Simulation summary

OH-terminated α-cristobalite SiO₂(101), 4.9 single SiOH/nm², reaction O-SiH2(NEt2)* + O3 → O-SiH(NEt2)(OOOH)* (oxidant's insertion; following O-H* + SiH2(NEt2)2 → O-SiH2(NEt2)* + HNEt2; the grafted Si is bonded to one O of the surface), 1.63 nm² surface cell | RPBE//r²SCAN+rVV10 (remark: not checked against measurements; a lower path may exist; one determinant describes ozone poorly) | activation barrier (from the adsorbed state): 0.34 eV | transition-state energy (relative to the separated reactants): 0.27 eV | reverse barrier: 3.16 eV